Q: What does DFT (r2SCAN) give for CaMgIn4S8 (R3m) (remark: without LO-TO splitting)?
A: The top optical phonon is 377 cm-1.